DFT results

crystal	symmetry	case	method	remark	result
lanthanum aluminate (LaAlO3)	Imma	biaxially strained by -2% in the (001) plane	PBEsol	-	energy relative to the unstrained cell 12.22 meV/atom; mean in-plane stress, positive in tension -9.263 GPa
Si4CSn3	Pm	+3% strain applied along the [010] axis	PET-MAD-S 1.6 (machine-learned potential)	-	energy relative to the unstrained cell 5.003 meV/atom; uniaxial stress, positive in tension 2.404 GPa
Ni2CoRuSi8	P2/m	biaxially strained by -2% in the (001) plane	LDA	doubtful	energy relative to the unstrained cell 10.33 meV/atom
wurtzite zinc oxide	-	-0.8% strain applied along the [1-100] axis	r²SCAN+D3(BJ)-ATM	-	energy relative to the unstrained cell 0.272 meV/atom; uniaxial stress, positive in tension -0.920 GPa
PtSnSe4	P2/m	+1% (100) biaxial strain, out-of-plane dimension fixed	r²SCAN+D3(BJ)	-	energy relative to the unstrained cell 2.515 meV/atom; mean in-plane stress, positive in tension 1.724 GPa
2H-copper indium oxide	-	+3% strain along [0001], no Poisson relaxation	PBEsol	doubtful	energy relative to the unstrained cell 11.88 meV/atom
AlCoMnNb	F-43m	-1.5% (001) biaxial strain, out-of-plane dimension fixed	PW91	-	energy relative to the unstrained cell 9.430 meV/atom; mean in-plane stress, positive in tension -7.682 GPa
defect chalcopyrite cadmium thioaluminate	I-4	biaxially strained by +2% in the (110) plane	PBEsol	-	energy relative to the unstrained cell 4.276 meV/atom; mean in-plane stress, positive in tension 1.632 GPa
InAg3Au	R3m	+3% (0001) biaxial strain, out-of-plane dimension fixed	PET-OMAD-S (machine-learned potential)	-	energy relative to the unstrained cell 18.53 meV/atom; mean in-plane stress, positive in tension 5.213 GPa
Cu2ZnSnSe4	I-42m	-3% uniaxial strain along [001], other dimensions held	LDA	-	energy relative to the unstrained cell 6.142 meV/atom; uniaxial stress, positive in tension -2.996 GPa
GeSi2N4	P21/m	biaxially strained by -1% in the (001) plane	PBE	-	energy relative to the unstrained cell 2.967 meV/atom; mean in-plane stress, positive in tension -4.167 GPa
ordered Ga0.25Al0.75P0.75As0.25	R3m	+3% strain along [0001], no Poisson relaxation	GFN1-xTB (tight binding)	-	energy relative to the unstrained cell 7.614 meV/atom; uniaxial stress, positive in tension 3.648 GPa
InGa2BAs4	Pm	+3.6% (001) biaxial strain, out-of-plane dimension fixed	GFN1-xTB (tight binding)	-	energy relative to the unstrained cell 26.24 meV/atom; mean in-plane stress, positive in tension 5.104 GPa
PtIr3Cu6	P-6m2	biaxially strained by +2.4% in the (0001) plane	PBEsol	doubtful	energy relative to the unstrained cell 19.82 meV/atom
ordered W0.5Mo0.5S2	-	sheet, +0.75% in-plane biaxial strain	GFN1-xTB (tight binding)	-	energy relative to the unstrained cell 1.295 meV/atom; mean in-plane stress, positive in tension 0.895 N/m
L12 Fe3Ga	Pm-3m	+3% uniaxial strain along [001]	PET-OMat-S (machine-learned potential)	-	energy relative to the unstrained cell 2.433 meV/atom; uniaxial stress, positive in tension 2.291 GPa
ordered SrZr0.5Hf0.5O3	I4/m	+3% (110) biaxial strain, out-of-plane dimension fixed	PET-OMat-S (machine-learned potential)	-	energy relative to the unstrained cell 28.30 meV/atom; mean in-plane stress, positive in tension 9.976 GPa
half-Heusler CoTiAs	F-43m	shear strain of +3% between the [001] and [110] directions	PET-OMAD-S (machine-learned potential)	-	energy relative to the unstrained cell 3.550 meV/atom; shear stress 2.634 GPa
InGaO3	R3c	-3% biaxial strain in the (0001) plane	AM05	-	energy relative to the unstrained cell 25.26 meV/atom; mean in-plane stress, positive in tension -12.32 GPa
ordered K0.25Na0.75In0.5Al0.5	P-4m2	+0.5% strain applied along the [110] axis	MACE-MPA-0 (machine-learned potential)	-	energy relative to the unstrained cell 0.043 meV/atom; uniaxial stress, positive in tension 0.107 GPa
Na3SbS4	I-43m	+1% uniaxial strain along [111]	PBEsol	-	energy relative to the unstrained cell 0.028 meV/atom; uniaxial stress, positive in tension 0.060 GPa
monoclinic zirconium molybdate	C2/c	-2% strain applied along the [100] axis	SevenNet-0 (machine-learned potential)	-	energy relative to the unstrained cell 1.242 meV/atom; uniaxial stress, positive in tension -1.351 GPa
cubic strontium titanate	-	+2% strain applied along the [110] axis	LDA	-	energy relative to the unstrained cell 4.418 meV/atom; uniaxial stress, positive in tension 6.135 GPa
WMo2	P-3m1	-2.4% uniaxial strain along [0001]	PBEsol	doubtful	energy relative to the unstrained cell 9.128 meV/atom
GaIn2As3	I-4m2	biaxially strained by -2.4% in the (001) plane	PET-OMat-S (machine-learned potential)	-	energy relative to the unstrained cell 7.893 meV/atom; mean in-plane stress, positive in tension -1.950 GPa
ordered Ga0.6Al0.4As0.8Sb0.2	R3m	biaxially strained by -1.6% in the (0001) plane	PBEsol	-	energy relative to the unstrained cell 5.794 meV/atom; mean in-plane stress, positive in tension -2.405 GPa
rock-salt AgCl	Fm-3m	-3% biaxial strain in the (110) plane	GFN1-xTB (tight binding)	-	energy relative to the unstrained cell 6.252 meV/atom; mean in-plane stress, positive in tension -1.550 GPa
PtNi7Ge7Si	Cm	+0.8% biaxial strain in the (001) plane	SevenNet-0 (machine-learned potential)	-	energy relative to the unstrained cell 0.470 meV/atom; mean in-plane stress, positive in tension 0.696 GPa
bismuth sulfide (Bi2S3)	-	sheet, +2% in-plane biaxial strain	PET-OMat-S (machine-learned potential)	-	energy relative to the unstrained cell 2.251 meV/atom; mean in-plane stress, positive in tension 0.388 N/m
Cs2Pb2ClBr5	Fmm2	-2.4% biaxial strain in the (010) plane	SevenNet-l3i5 (machine-learned potential)	-	energy relative to the unstrained cell 4.977 meV/atom; mean in-plane stress, positive in tension -0.847 GPa
carbon (C)	Fd-3m	+3% (001) biaxial strain, out-of-plane dimension fixed	CHGNet 0.3.0+D3(BJ) (machine-learned potential)	-	energy relative to the unstrained cell 27.94 meV/atom; mean in-plane stress, positive in tension 25.65 GPa
anatase-type SnO2	I41/amd	+1.2% biaxial strain in the (001) plane	PBEsol	-	energy relative to the unstrained cell 2.626 meV/atom; mean in-plane stress, positive in tension 2.722 GPa